DFT results

Q: What does GFN1-xTB (tight binding) give for ordered In0.5Ga0.5P (space group No. 156)?
A: The volume is 24.1 Å³/atom.